Simulation summary

Task: estimate the B2GP-PLYP-D3(BJ)//ωB97X-D3(BJ) result for the gas-phase dissociative ionization e⁻ + CrO2(OH)(OtBu) → CrO(OH)(OtBu)⁺ + O + 2 e⁻ (remark: not checked against measurements; the double hybrid and the other functionals disagree; spin-contaminated).
Answer: E$_{th}$ (thermochemical, 0 K) 15.30 eV